Computed values

Calculations on N on O's site in amorphous InGaZnO4 of low density (4.75 g/cm³) (charge -1, as a nitride ion, with N bonded to Ga at 1.90 Å, Zn at 1.96 Å, Ga at 1.96 Å, In at 2.28 Å) with r2SCAN (remark: a learned potential made the glass) yield a harmonic wavenumber of the highest localised defect vibration (host immobilised) of 636 cm-1 and a net atomic charge of that N from Bader analysis of -1.60 e. With r2SCAN+rVV10, we obtain for the etch step CHF3(g) → CHF2 (on 1 Ir) + F (on 1 Ir) (CHF3 breaking its C-F bond) on clean Ir(111) surface (in-plane supercell area: 1.02 nm2) (remark: not checked against measurements; a structure isn't fully relaxed) an E(TS) − E(adsorbed state) of 1.91 eV, a transition state energy with respect to the separated reactants of 1.63 eV, a reverse activation energy of 1.81 eV and a max_(i<j) (E<sub>j</sub> − E<sub>i</sub>) along the reaction path of 1.91 eV. Calculations on the reaction Si-N + H2O → Si-OH + H-N of one molecule with one Si-N bond in Si<sub>4</sub>O<sub>5</sub>N<sub>2</sub> glass (one representative scissile bond of 1.73 Å making angles of 107° and 129° at N, first shells: 2 O and 2 N around the attacked Si, 3 Si around the leaving N) with transition-state theory on r2SCAN+rVV10 (remark: not checked against measurements; a learned potential made the glass; other bonds change too; the attacked bond doesn't fully break; no tunnelling or back reaction) yield a log10(r/s⁻¹) for the per-bond rate r at 400 °C and an equilibrium gas pressure of 1 bar of -4.4 and a log10(r/s⁻¹) for the per-bond rate r at 900 °C and an equilibrium gas pressure of 1 bar of -0.3. With r2SCAN on r2SCAN+rVV10 geometries, we obtain for an O atom (in CH3OS; bonded to S, and to Mo of the surface) of reacted MeSO3H (split into CH3OS (on Mo), O (on Mo) and OH (on Mo)) on clean Mo(110) surface (0.89 nm⁻² coverage) (remark: other products may be lower) an O Bader charge (ground state) of -1.20 e, a q<sub>Bader</sub>(O) with the core hole (hole charge included) of -0.78 e and an adsorbate Bader electron gain in the core-hole state (overstates charge transfer) of 0.78. With r2SCAN on r2SCAN+rVV10 geometries, we obtain for a substrate-free HfO<sub>2</sub> film 8 cation layers thick, cut parallel to the (011) plane of the monoclinic P21/c crystal (with 1 × (3 O → 2 N) substitution on each surface per 37 Å² cell) (remark: not checked against measurements) a specific surface energy (mean of both faces, relative to the crystal and free NH3 and H2O at 0 K) of 3.9 J m⁻², a relative energy ΔE with the bulk m-phase (P21/c) and isolated NH<sub>3</sub> and H<sub>2</sub>O at 0 K as reference states of 1146.0 meV per cation, an energy of the substituted film plus released H<sub>2</sub>O minus that of the bare film plus consumed NH<sub>3</sub>, per 3 O replaced by 2 N of 5.092 eV and an abs. face-to-face vacuum-level offset of 0.00 eV. With B2GP-PLYP-D3(BJ)//ωB97X-D3(BJ), we obtain for dissociative ionization of gaseous TiCl<sub>3</sub>(NCO) by electron impact to give TiCl<sub>3</sub> + NCO⁺ + 2 e⁻ (remark: not checked against measurements) a thermochemical threshold at 0 K of 16.02 eV. Calculations on single W adatom on a free-standing pristine 1T-PtS<sub>2</sub> monolayer with r2SCAN+rVV10 (remark: not checked against measurements; assumes that the spin changes freely) yield a trans-sheet penetration energy barrier measured from the as-landed position of 1.94 eV. With r2SCAN+rVV10, we obtain for Mg-doped wurtzite ZnO with Mg on 58.3% of cation sites (fully relaxed, single Mg<sub>28</sub>Zn<sub>20</sub>O<sub>48</sub> SQS) a mean Mg charge state from Bader partitioning, positive for electron loss of 1.73 e, a mean Zn charge state from Bader partitioning, positive for electron loss of 1.27 e and a mean O charge state from Bader partitioning, positive for electron loss of -1.54 e.